First-principles data

r2SCAN+rVV10 predicts that C₂I₄O₂Pt₂ (space group C2/c, no. 15) (remark: doubtful) has an electron band mass of 2.07 m_0.
r2SCAN+rVV10 predicts that C2H7N3S2 (space group P-1) (at 1 GPa) has an electron band mass of 1.47 m_0.
LDA predicts that Kr (space group Fm-3m) (+3% biaxial strain in the (111) plane) has an electron band mass of 0.52 m_0. In the lab, unstrained Kr (solid, Fm-3m) shows an electron mass of 0.5 m_e (from Wannier series of methyl iodide impurity, impurity absorption spectra).
r²SCAN predicts that Sc₄SiO₈ (space group C2/m, no. 12) has an electron band mass of 2.47 m_0.
TASK predicts that NaAg2AlF6 (space group Fm-3m) has an electron band mass of 0.57 m_0.
rev-vdW-DF2 predicts that 2H-WS₂ (+3.6% shear strain between [11-20] and [1-100]) (remark: doubtful) has an electron band mass of 0.54 m_0.
r²SCAN predicts that Rb₂Ge₂Se₅ (space group P2₁/c, no. 14) (on the lattice of K2Ge2Se5) has an electron band mass of 0.46 m_0.
LDA gives Sb₂S₂Se (space group R3̄m, no. 166) an electron band mass of 0.17 m_0.
r²SCAN gives cristobalite-type GeO₂ (space group P4₁2₁2, no. 92) (-2.4% uniaxial strain along [110]) an electron band mass of 0.44 m_0.
PBEsol predicts that Cu2CdHfSe2Te2 (space group Fmm2) (on the lattice of Cu2CdTiSe2Te2) has an electron band mass of 0.57 m_0.
HSE06+D3 predicts that C₇H₄BrNS (space group P2₁, no. 4) has an electron band mass of 2.53 m_0.
r²SCAN gives KBe₄As₃ (space group P4/mmm, no. 123) an electron band mass of 0.40 m_0.
PBEsol gives In2Ga3P4As (space group Cm) (at 4 GPa) an electron band mass of 0.09 m_0.
r²SCAN gives K4Li2AlGaP4 (space group I222) (at 6 GPa) (remark: doubtful) an electron band mass of 0.79 m_0.
r²SCAN gives Ag4SiGeS6 (space group P1) (-1% uniaxial strain along [100]) an electron band mass of 0.21 m_0.
PBEsol gives ordered ZnS₀.₆Se₀.₄ (space group R3m, no. 160) an electron band mass of 0.14 m_0.
LDA predicts that a sheet of NbSe₂Cl₂ has an electron band mass of 1.31 m_0.
r²SCAN gives Rb₅RhSO₂ (space group P4/mmm, no. 123) (remark: doubtful) an electron band mass of 4.12 m_0.
SCAN gives delafossite InAgO₂ (+2.25% shear strain between [1-100] and [11-20]) an electron band mass of 0.31 m_0.
TPSS gives ordered In₀.₄Al₀.₆P (space group R3m, no. 160) an electron band mass of 0.35 m_0.
LDA+U gives Na₂SnF₆ (space group P3̄1m, no. 162) an electron band mass of 0.66 m_0.
PBEsol gives cubic BaZrO₃ (space group Pm3̄m, no. 221) an electron band mass of 0.48 m_0.
vdW-DF3-opt1 predicts that C20H16Br2 (space group P-1) (at 3 GPa) has an electron band mass of 1.41 m_0.
PBEsol+D3 predicts that PbSiCl6 (space group Fm-3m) has an electron band mass of 0.34 m_0.